When Sn₆SiC (P3m1) ((0001) plane strained biaxially by -0.75%) is calculated with DFT (LDA), the electronic density of states near the Fermi level (within about 0.2 eV) is 0.291 states/eV per atom.

When Ag₄Al₃ intermetallic (Immm) is calculated with BEEF-vdW, the electronic density of states near the Fermi level (within about 0.2 eV) is 0.275 states/eV per atom.

We ran DFT (PBEsol) on the yttrium scandium silicide Y₂ScSi₆ (P6/mmm) (remark: doubtful) and found that its electronic density of states near the Fermi level (within about 0.2 eV) is 0.592 states/eV per atom.

We ran r2SCAN+rVV10 on Y2CuZnAs2O2 (P-4m2) and found that its electronic density of states near the Fermi level (within about 0.2 eV) is 0.183 states/eV per atom.

When HfZr₂Au intermetallic (P4/mmm) is calculated with DFT (PBEsol), the electronic density of states near the Fermi level (within about 0.2 eV) is 0.748 states/eV per atom and the average Fermi velocity is 2.754 10⁵ m/s.

When full-Heusler NbNi₂Sn is calculated with LDA (VWN), the electronic density of states near the Fermi level (within about 0.2 eV) is 0.600 states/eV per atom and the average Fermi velocity is 3.894 10⁵ m/s.

We ran WC on ZrAg2In (F-43m) and found that its electronic density of states near the Fermi level (within about 0.2 eV) is 0.499 states/eV per atom and its average Fermi velocity is 4.545 10⁵ m/s.

We ran vdW-DF-C09 on the barium lanthanum iridium germanide BaLaIr₂Ge₂ (P4mm) and found that its electronic density of states near the Fermi level (within about 0.2 eV) is 0.507 states/eV per atom.